Simulation summary

We ran r2SCAN+rVV10 on Al3 Co1 Ta2 (R-3m) (+0.5% strain applied along the [11-20] axis) and found that its mean atomic volume is 14.5 Å³/atom.

When La2PtAgZn4 (Amm2) is calculated with DFT-PBEsol, the mean atomic volume is 19.5 Å³/atom.

We ran r2SCAN+D4 on Cu1 K1 Se1 (P63/mmc) and found that its calculated VBM–CBM gap is 0.65 eV.

When In4 Ni1 Rh2 (I4/mmm) is calculated with SevenNet-0 (machine-learned potential), the lowest optical phonon frequency at Γ (imaginary shown as negative) is 30.21 cm⁻¹.

We ran PET-OMat-S (machine-learned potential) on In3 Mg2 (R-3m) and found that its lowest optical phonon frequency at Γ (imaginary shown as negative) is 33.20 cm⁻¹.

We ran PET-OMAD-S (machine-learned potential) on Ga1 Ru1 Y1 (P-6m2) and found that its lowest optical phonon frequency at Γ (imaginary shown as negative) is 110.0 cm⁻¹.

We ran rev-vdW-DF2 on Ag2 F5 Sc1 (Immm) (at a pressure of 6 GPa) and found that its calculated VBM–CBM gap is 1.53 eV.

When Mo1 Nb1 Se3 Te1 (P3m1) is calculated with vdW-DF2, the mean atomic volume is 25.7 Å³/atom.